First-principles data

AgMgP2O7 (C2), at 600 K; r2SCAN; lattice thermal conductivity (a) 1.6 W/(m K); lattice thermal conductivity (b) 1.7 W/(m K); lattice thermal conductivity (c) 2.0 W/(m K)